Simulation summary

According to rev-vdW-DF2, Ru(acac)3 adsorbed on Ru(0001) precovered with 1.3 acac per nm² (1.59 nm² cell, acac: acetylacetonate) has a shortest C-Ru distance (adsorbate C, surface Ru) of 2.17 Å, a shortest H-Ru distance (adsorbate H, surface Ru) of 1.85 Å, a shortest O-Ru distance (adsorbate O, surface Ru) of 2.03 Å, a length of the C–H bond in the adsorbed state of 1.19 Å, a length of the longest C-C bond within the adsorbed species of 1.52 Å and a largest Ru-O bond length inside the adsorbate of 2.10 Å.